{"formula": "InGaZnO4 (R3m) with Y on 11.1% of the Zn sites (1.4×10²¹ cm⁻³)", "case": "crystal with Ga and Zn in separate layers, periodic array of neutral dopants, at the undoped r2SCAN lattice, no spin-orbit coupling", "xc": "r²SCAN", "remark": "not checked against measurements", "EF relative to the CB edge (undoped host, rigid bands, equal number of added electrons) [eV]": 1.338, "density of states at EF with the host bands unperturbed and EF shifted to give the same electron concentration [per eV per cm³]": 2.1e+21}
{"formula": "Ge-doped BP (F-43m, 6.7×10²⁰ cm⁻³, 1.56% of B sites substituted)", "case": "periodic array of neutral dopants, at the undoped r2SCAN lattice, no spin-orbit coupling", "xc": "LAK on r2SCAN geometries", "remark": "not checked against measurements", "Fermi level relative to the conduction band minimum [eV]": 0.168}
{"formula": "GaAlAs2 (P-4m2) with S on 6.25% of the As sites (1.4×10²¹ cm⁻³)", "case": "ordered alloy, periodic array of neutral dopants, at the undoped r2SCAN lattice, no spin-orbit coupling", "xc": "HSE06 on r2SCAN geometries", "remark": "not checked against measurements", "EF relative to the CB edge (undoped host, rigid bands, equal number of added electrons) [eV]": 0.515, "density of states at EF with the host bands unperturbed and EF shifted to give the same electron concentration [per eV per cm³]": 7e+21}
{"formula": "heavily chlorine-doped ZnSe (F-43m, 1.4×10²¹ dopant atoms/cm³ on 6.25% of the selenium sites)", "case": "periodic array of neutral dopants, at the undoped r2SCAN lattice, no spin-orbit coupling", "xc": "HSE06 on r2SCAN geometries", "remark": "not checked against measurements; the sampled k-points may miss some valleys", "Fermi level relative to the conduction band minimum [eV]": 1.440}